Simulation summary

| formula | space group | method | calculated band-gap energy [eV] |
|---|---|---|---|
| spinel MgIn2O4 | Fd-3m | AM05 | 1.8 |